Formula	Symmetry	Functional	Remark	Result
CsO5TcV	P21/m	r2SCAN+U	-	largest atomic moment 1.26 μB; magnetisation 0.00 T; lead of parallel spins over the best other order -334 meV per magnetic atom
Mo2NiO7	R-3	PBE	-	largest atomic moment 1.56 μB; magnetisation 0.12 T; lead of parallel spins over the best other order 0.0 meV per magnetic atom
CrGeLiO4	P-4m2	r2SCAN+U	-	largest atomic moment 2.38 μB; magnetisation 0.00 T; lead of parallel spins over the best other order -32 meV per magnetic atom
EuInBS4	P-42c	r2SCAN+rVV10	the magnetic order is undecided	largest atomic moment 6.82 μB; magnetisation 0.00 T; lead of parallel spins over the best other order 0.0 meV per magnetic atom
As3Be2CsMn2	P4mm	r2SCAN+rVV10	-	largest atomic moment 3.82 μB; magnetisation 0.00 T; lead of parallel spins over the best other order -447 meV per magnetic atom
NaV2WO8	P2	r2SCAN+U	the magnetic order is undecided	largest atomic moment 0.76 μB; magnetisation 0.08 T; lead of parallel spins over the best other order 0.2 meV per magnetic atom
Li2NiFe3F12	P2	HSE06	-	largest atomic moment 4.12 μB; magnetisation 0.69 T; lead of parallel spins over the best other order -23 meV per magnetic atom
KGdCuO3	C2/m	r2SCAN	the magnetic order is undecided	largest atomic moment 6.86 μB; magnetisation 0.00 T; lead of parallel spins over the best other order -85 meV per magnetic atom
MnNiO6Ti2	P1	r2SCAN+U	-	largest atomic moment 4.10 μB; magnetisation 0.33 T; lead of parallel spins over the best other order -12 meV per magnetic atom
Cs2PtIrO6	P-3m1	r2SCAN	-	largest atomic moment 1.04 μB; magnetisation 0.00 T; lead of parallel spins over the best other order -18 meV per magnetic atom
Fe3TiO6	R3	r2SCAN+rVV10	-	largest atomic moment 3.70 μB; magnetisation 0.46 T; size of the spin polarisation at Fermi level 34 %; lead of parallel spins over the best other order -147 meV per magnetic atom
Ge2LiMnNd	I-4m2	r2SCAN	4f moments left out	largest atomic moment 3.78 μB; magnetisation 0.47 T; size of the spin polarisation at Fermi level 46 %; lead of parallel spins over the best other order 45 meV per magnetic atom
AsGdNi	F-43m	r2SCAN	-	largest atomic moment 7.00 μB; magnetisation 0.00 T; lead of parallel spins over the best other order -4 meV per magnetic atom
Cl3CrRb	C2/c	r2SCAN+rVV10	-	largest atomic moment 3.37 μB; magnetisation 0.00 T; lead of parallel spins over the best other order -53 meV per magnetic atom
La2MnMoO6	P21/c	r2SCAN+U	the magnetic order is undecided	largest atomic moment 4.18 μB; magnetisation 0.26 T; lead of parallel spins over the best other order -21 meV per magnetic atom
GaMn3Ni2	Pmmm	r2SCAN	-	largest atomic moment 3.81 μB; magnetisation 1.54 T; size of the spin polarisation at Fermi level 11 %; lead of parallel spins over the best other order -29 meV per magnetic atom